Q: What does rVV10 give for As_N in cubic La6Sn2NO (Fm-3m) (1/4 substitution) (remark: doubtful: it includes the strain energy of another functional's geometry)?
A: The substitutional energy is 2.7 eV.

Q: What does DFT-r2SCAN give for Li_Fe in hexagonal NaFeH3 (P6_3/mmc) (1/6 substitution) (remark: doubtful: the cells may differ in a second way, such as a distortion that only some of them made, so their differences needn't come from the stated change)?
A: The substitutional energy is -2.4 eV.

Task: estimate the DFT-r2SCAN result for Zr substituting for Sc in Sc2TiB6 (P-31m) (1 in 12).
Answer: substitutional energy -0.4 eV

Task: estimate the DFT-PBEsol result for Pt_Pd (site 1 of 3) in monoclinic Pd3Ni5Ge4 (Pm) (1/6 substitution).
Answer: substitutional energy 0.1 eV

Q: What does BEEF-vdW give for Zn_Co in rhombohedral Mg2CrCo3S8 (R-3m) (1/6 substitution) (remark: not the ground state; doubtful: it includes the strain energy of another functional's geometry)?
A: The substitutional energy is 0.4 eV.

Task: estimate the DFT-PBEsol result for Fe_Ru (site 3 of 3) in tetragonal Ru5NiAl6 (P4/mmm) (1/20 substitution).
Answer: substitutional energy 0.7 eV

Q: What does BEEF-vdW give for Cd substituting for Zn (6-fold site) in YNiZn4 (P-6m2) (1 in 24)?
A: The substitutional energy is 0.6 eV.

Q: What does DFT-HSE06 give for Hg substituting for Au in Au2Cu13 (P-1) (1 in 4)?
A: The substitutional energy is 0.5 eV.

Q: What does MACE-MPA-0 (machine-learned potential) give for B_C (site 4 of 4) in monoclinic GeSi3C3Sn (C2) (1/12 substitution)?
A: The substitutional energy is 0.2 eV.

Task: estimate the MACE-MPA-0+D3(BJ) (machine-learned potential) result for Y substituting for Mg in chalcopyrite MgSiP2 (I-42d) (1 in 10).
Answer: substitutional energy -0.5 eV

Task: estimate the r²SCAN+rVV10 result for In_Sn in tetragonal Pb3SnSe2Te2 (P4mm) (1/4 substitution).
Answer: substitutional energy 0.0 eV

Task: estimate the MACE-MPA-0 (machine-learned potential) result for Zr_In (site 2 of 2) in rhombohedral Gd3InO6 (R-3) (1/4 substitution).
Answer: substitutional energy -4.5 eV

Q: What does PET-OMat-S (machine-learned potential) give for Bi_Pt in monoclinic Rb2PtTe2 (C2/m) (1/7 substitution)?
A: The substitutional energy is 0.9 eV.

Task: estimate the SG4 result for Al_Pt (site 2 of 3) in orthorhombic Y2Pt4NiGa3 (C222) (1/12 substitution) (remark: doubtful: it includes the strain energy of another functional's geometry).
Answer: substitutional energy 0.9 eV

Q: What does DFT-r2SCAN give for Cd_In in orthorhombic InCuHfSe3 (Cmcm) (1/6 substitution)?
A: The substitutional energy is 0.7 eV.

Q: What does r²SCAN+rVV10 give for Fe_Li in ilmenite-type lithium metaniobate (R-3) (1/8 substitution) (remark: doubtful: the run may have ended in a false, metastable or unconverged electronic or spin state)?
A: The substitutional energy is 3.4 eV.